{"formula": "the aqueous conversion of [Sn(C2O4)2]²⁻ (pyramidal, with the ion at the apex, singlet, ligand bound by 4 carboxyl O) to [Sn(C2O4)2(H2O)]²⁻ (square pyramidal, singlet, ligand bound by 4 carboxyl O)", "case": "balanced by liquid water; ligand, in any protonation state: oxalate", "xc": "ωB97M-V/SMD//B3LYP-D4 with 12 explicit outer waters and a learned potential's vibrations", "remark": "not checked against measurements; unsure by about 10 kJ/mol", "standard Gibbs energy change at 25 °C [kJ/mol]": 39.0}
{"formula": "dysprosium oxide (Dy₂O₃)", "sg": "Ia-3, no. 206", "case": "Be_Dy, Wyckoff 8a site, 6-fold coordinated by O, mean neighbour distance 2.28 Å", "xc": "DD-RSH-CAM", "remark": "this method missed its lab check on levels", "emission width at 300 K (electron capture at charge 0) [eV]": 0.68}
{"formula": "Nb atom dissolved interstitially in amorphous WSi₂", "case": "initially placed in the largest voids and relaxed, averaged over sites", "xc": "PBEsol on r2SCAN geometries", "remark": "the same calculation in r2SCAN missed its lab check; a learned potential made the glass; some hops end in hardly any well; other atoms move most in some hops; single hops understate the barrier to diffusion", "barrier of the easiest single hop [eV]": 1.49, "solution energy at the easiest hop's saddle (against bulk Nb) [eV]": 0.55}
{"formula": "atomic H adsorbed on Ru(10-15) precovered with 1.8 chd per nm²", "case": "1.69 nm² cell, chd: 1,3-cyclohexadiene", "xc": "r2SCAN+rVV10//rev-vdW-DF2", "remark": "the same calculation in rev-vdW-DF2 missed its lab check on clean surfaces", "formation energy (against H2(g)) [eV]": -0.76}
{"formula": "amorphous oxide with a metal composition of In:Ga:Zn = 3:1:1", "case": "O atom (bonded to 3 In and 1 Zn; 3.29 Å from the defect) at an O vacancy (charge 0; the missing O was bonded to 2 In and 1 Ga; nearest metals In at 1.6 Å, Ga at 1.7 Å, In at 2.2 Å, In at 3.1 Å and Zn at 3.5 Å)", "xc": "HSE06 on r2SCAN geometries", "remark": "such values missed their lab check; a learned potential made the glass", "quadrupole coupling C_Q of ¹⁷O [MHz]": -1.77}
{"formula": "(Gd, F) co-doped rutile TiO₂ with 1 Gd replacing Ti and 1 F replacing O in 16 formula units", "case": "space group Cm, lowest-energy configuration sampled, fully relaxed at zero pressure, a ≤ b in the parent rutile frame", "xc": "DFT-LDA", "remark": "not checked against measurements; the rutile cell can't hold a distortion that may lower it", "lattice constant a [Å]": 4.569, "lattice constant b [Å]": 4.569, "lattice constant c [Å]": 2.973, "volume per formula unit [Å³]": 31.02, "largest deviation of a cell angle from 90° [degrees]": 0.9}
{"formula": "V_O in a-In-Zn-O (In:Zn = 1:3)", "case": "sample-averaged value", "xc": "DD-PBE0 + transition-state theory with r2SCAN prefactors", "remark": "a learned potential made the glass; not checked against measurements", "log10 of the defect's diffusivity in cm²/s (charge +2, at 100 °C)": -19.6, "log10 of the defect's diffusivity in cm²/s (charge +2, at 200 °C)": -15.7, "log10 of the defect's diffusivity in cm²/s (charge +2, at 300 °C)": -13.2, "log10 of the defect's diffusivity in cm²/s (charge +2, at 400 °C)": -11.5}
{"formula": "single Re atom on freestanding 1H-WSe₂ monolayer with one Se vacancy in the top Se layer", "case": "adsorbed from above, 80-atom sheet supercell", "xc": "HSE06+rVV10 on r2SCAN+rVV10 geometries", "highest filled level relative to the vacuum (on the atom's side) [eV]": -5.38, "lowest empty level relative to the vacuum (on the atom's side) [eV]": -3.46}
{"formula": "zinc-blende AlAs", "sg": "F-43m", "case": "O on As's site next to O on As's site, charge +2, atom: O with 3 Al at 1.89 to 1.93 Å, part of the defect", "xc": "PBEsol ΔSCF on r2SCAN geometries", "remark": "such values missed their lab check; one k-point can split like atoms by about 0.3 eV", "core-level O 1s binding-energy shift (relative to O on As's site at charge +1) [eV]": 0.25}
{"formula": "V_Mo on the Si-terminated C11b MoSi₂(112) surface", "case": "lowest-energy displacement pattern found for the top atoms in the termination's own unit cell", "xc": "DFT (PBEsol)", "remark": "the same calculation in r2SCAN missed its lab check on pure metals' adatoms; its lowest form is Si vacancy plus Mo vacancy plus Si adatom; a lower path may exist; a lower form of the defect may exist; may depend on the cell's size; this form of the face wouldn't be stable in equilibrium", "migration barrier (across [11-1]) [eV]": 4.19, "saddle-point energy relative to the unreconstructed defect (across [11-1]) [eV]": 3.83}
{"formula": "clean tantalum (110) surface", "case": "ordered monolayer of the phosphonic acid C4H11O3P (R-PO(OH)2 → RPO3H* + ½ H2, R = butyl), 3.72 × 10¹⁴ molecules/cm², 2 per cell", "xc": "BEEF-vdW on rev-vdW-DF2 geometries", "remark": "this kind of calculation missed its lab check; such changes were mostly too negative", "change in work function on coating [eV]": -2.67}
{"formula": "the reaction 1/2 [RhCl(CO)2]2(g) → Rh(s) + 1/2 Cl2(g) + 2 CO(g)", "xc": "rev-vdW-DF2", "remark": "this method missed its lab check, putting depositions too far uphill", "reaction free energy with each gas at 1 bar (400 °C) [eV]": 0.54}